| Formula | Space group | System | Method | Remark | Result |
|---|---|---|---|---|---|
| a single Ni adatom on two layers of pseudomorphic Ni on Cu(100) | - | - | r2SCAN+rVV10 | this method missed its lab check on metal adatoms; the added element's arrangement is assumed | adsorption energy from the free atom (negative if bound) -4.205 eV |
| clean Ru(0001) | - | ordered monolayer of the sulfonic acid C12H26O3S (R-SO3H → RSO3* + ½ H2, R = dodecyl), coverage 3.97 molecules nm⁻², 1 per surface cell | optB88-vdW on rev-vdW-DF2 geometries | not checked against measurements; noisy by about 0.05 eV | work function of the uncoated surface 5.32 eV |
| polar orthorhombic (Pca21) Hf0.5Zr0.5O2 with N on 3.12% of the anion sites and compensating vacancies on 1.56% of the O sites | - | (001) film at 0% biaxial strain, one quasi-random Hf16Zr16O61N2 cell | r2SCAN+rVV10 | not checked against measurements | calculated band gap (counting any defect levels) 3.7 eV |
| single W adatom on Si(100)-(2×1):Cl (1 Cl per Si dimer atom) | - | - | HSE06//r2SCAN+rVV10 | the same calculation in r2SCAN+rVV10 missed its lab check on barriers; the adatom is metastable, as it's lower once it enters or rearranges the surface; it may sink or react before it hops; it lies within the top layers, so is no ordinary adatom | hopping diffusion barrier in the easiest direction 1.517 eV |
| uncharged aqueous species [Sc(OH)3(H2O)3] | - | geometry: distorted octahedral, multiplicity: 1 | ωB97M-V/SMD//B3LYP-D4 with no outer waters | - | HOMO energy -10.363 eV; LUMO energy (may be a diffuse state) 0.511 eV; continuum solvation energy -275.0 kJ/mol; dipole moment 19.65 D |
| amorphous InGaZnO4 cooled from the melt at 270 K/ps | - | In atom (bonded to 6 O; 3.22 Å from the defect) at interstitial H (charge -1; as a hydroxyl; nearest metals Ga at 2.4 Å, In at 2.6 Å, In at 2.6 Å, Zn at 3.0 Å and Ga at 3.2 Å) | HSE06 on r2SCAN geometries | such values missed their lab check, which had only other elements; a learned potential made the glass; it may ionize in a larger cell; metals trap two of the electrons, and in HSE06 such forms are almost never as stable as charge +1; includes a lasting rearrangement of the glass | quadrupole coupling C_Q of ¹¹⁵In 144 MHz |
| CoCp(CO)2 adsorbed on fluorinated wurtzite ZnO(10-10), with 11.9 F per nm² | - | intact molecule, surface coverage 0.75 nm^-2 | r2SCAN+rVV10 | the surface is metastable, as it has a lower form; a bond of the surface opens | deformation energy of the surface 1.00 eV; deformation energy of the adsorbate 0.10 eV; interaction energy of the deformed adsorbate and surface -2.41 eV; nonlocal dispersion term of the adsorption energy -0.40 eV |
| amorphous Al2O3 bearing 7.2 OH groups per square nanometer | - | C atom (bonded to 2 C and N) of intact adsorbed aniline, θ = 0.90 nm⁻² | HSE06 ΔSCF on r2SCAN+rVV10 geometries | not checked against measurements; one small patch, and a learned potential made the glass; the surface is metastable, as it has a lower form | core-level C 1s binding-energy shift (relative to C bonded to N and 2 C in gaseous aniline) 0.20 eV |
| Al7InN8 | Cm, no. 8 | Ca(In) center, chemically ordered alloy | r2SCAN with HSE06 band edges + a polaron self-interaction correction | the host's gap may be too narrow; this method missed its lab check | transition level above valence band (0/-1) 1.52 eV; transition level below conduction band (0/-1) 3.01 eV |
| bare W(110) | - | bis(ethylbenzene)molybdenum adsorbed on a full inhibitor layer of butylphosphonic acid (bound by BuPO3H2 → PC4H10O3* + ½ H2; 5.4 per nm²), less one molecule per cell,, 1.48 nm² cell, gas at 10 Pa | transition-state theory on optB88-vdW//r2SCAN+rVV10 | not checked against measurements; the reference layer relaxed to a lower form; with estimated vibrations | log10 of the equilibrium fractional coverage by the intact molecule, ignoring reactions (250 °C) -7.4 |
| amorphous SiO2 surface bearing 4.1 OH groups per nm² | - | inhibitor layer of (3-aminopropyl)triethoxysilane (bound by APTES + H* → SiC7H18NO2* + C2H6O), in-plane cell area 1.45 nm², areal density of 0.7 molecules/nm² | r2SCAN+rVV10 | one patch of a glass that a learned potential made; the slab has a lower form | mean length of the Si-O bonds to the surface 1.63 Å; mean Bader charge of a molecule's largest adsorbed fragment 1.00 e; change in the cell's dipole moment from the uninhibited surface (positive if its positive end points outward) 0.38 e Å |
| gas-phase dissociative ionization e⁻ + SiF2(NHtBu) → SiF(NHtBu)⁺ + F + 2 e⁻ | - | - | B2GP-PLYP-D3(BJ)//ωB97X-D3(BJ) | not checked against measurements | thermochemical threshold energy at 0 K 13.13 eV |
| tungsten vacancy in an isolated 2H-phase WS2 monolayer stretched biaxially by 4% | - | - | rev-vdW-DF2 | such values missed their lab check | transition level above valence band (0/-1) 0.64 eV; transition level below conduction band (0/-1) 0.37 eV; transition level relative to the vacuum level (0/-1) -5.10 eV; transition level above valence band (-1/-2) 1.53 eV; transition level below conduction band (-1/-2) -0.52 eV; transition level relative to the vacuum level (-1/-2) -4.21 eV |
| oxygen vacancy (V_O) in amorphous indium gallium oxide with In:Ga = 2:1 | - | realization no. 4 of the 180-atom cell | HSE06 (relaxed in HSE06) | a learned potential made the glass; not checked against measurements | long-range migration barrier from the deepest site (charge +2) 1.46 eV |
| gas-phase dissociation HNEtMe⁺ → NEtMe + H⁺ | - | parent molecule: ethylmethylamine | ωB97M-V//ωB97X-D3(BJ) | not checked against measurements | dissociation energy at 0 K 9.31 eV |
| gaseous GeH3(OH) | - | name: hydroxygermane | PBE0-D3(BJ)//ωB97X-D3(BJ) | not checked against measurements | vertical ionization energy 10.83 eV; adiabatic ionization energy 10.46 eV |